Computed values

When InSbTe (Pnma) (temperature: 600, bands: hse06, carriers: electrons, doping: 19) is calculated with AMSET (r2SCAN's bands fitted to HSE06's, with spin-orbit coupling), the polar optical phonon (POP) fraction of intrinsic electron scattering at 600 K is 82 %, the intrinsic electron–polar-phonon scattering rate at 600 K is 45.3 per ps, the AMSET n-type conductivity at 600 K for n = 10¹⁹ cm⁻³ is 170 S/cm and the Seebeck coefficient calculated with AMSET at 600 K and an electron concentration of 10¹⁹ cm⁻³ is -371 μV/K.
When Cu<sub>4</sub>CdZnSn<sub>2</sub>S<sub>8</sub> (P-42m) is calculated with AMSET without the carriers' screening of phonons (r2SCAN's bands fitted to HSE06's, with spin-orbit coupling), the polar optical phonon (POP) fraction of intrinsic electron scattering at 600 K is 93 %, the n-type power factor anisotropy at 600 K (AMSET, best-axis peak over worst-axis value at the same doping) is 1.0, the n-type PF_max at 600 K (AMSET, best axis) is 7.8 μW/(cm K²), the AMSET n-type conductivity at 600 K for n = 10¹⁹ cm⁻³ is 230 S/cm and the AMSET carrier mobility at an n-type doping level of 10¹⁹ cm⁻³ and T = 600 K is 144 cm²/(V s).
When SnGeTe<sub>2</sub> (P6<sub>3</sub>mc) is calculated with AMSET without the carriers' screening of phonons (r2SCAN's bands fitted to HSE06's, with spin-orbit coupling), the polar optical phonon (POP) fraction of intrinsic electron scattering at 600 K is 77 %, the n-type power factor anisotropy at 600 K (AMSET, best-axis peak over worst-axis value at the same doping) is 5.6, the n-type PF_max at 600 K (AMSET, best axis) is 61.8 μW/(cm K²), the AMSET n-type conductivity at 600 K for n = 10¹⁹ cm⁻³ is 114 S/cm and the AMSET carrier mobility at an n-type doping level of 10¹⁹ cm⁻³ and T = 600 K is 68 cm²/(V s).
We ran AMSET (r2SCAN's bands fitted to HSE06's, with spin-orbit coupling) on RhPTe (P2<sub>1</sub>3) (temperature: 600, bands: hse06, carriers: electrons, doping: 21) and found that its polar optical phonon (POP) fraction of intrinsic electron scattering at 600 K is 85 %, its intrinsic electron–polar-phonon scattering rate at 600 K is 29.0 per ps and its AMSET-calculated thermoelectric power at 600 K with 10²¹ conduction electrons/cm³ is -179 μV/K.
When In<sub>3</sub>AsS<sub>3</sub> (Cm) is calculated with AMSET without the carriers' screening of phonons (r2SCAN's bands fitted to HSE06's, with spin-orbit coupling), the polar optical phonon (POP) fraction of intrinsic electron scattering at 600 K is 98 %, the n-type power factor anisotropy at 600 K (AMSET, best-axis peak over worst-axis value at the same doping) is 1.6, the n-type PF_max at 600 K (AMSET, best axis) is 3.4 μW/(cm K²), the AMSET n-type conductivity at 600 K for n = 10¹⁹ cm⁻³ is 91 S/cm and the AMSET carrier mobility at an n-type doping level of 10¹⁹ cm⁻³ and T = 600 K is 57 cm²/(V s).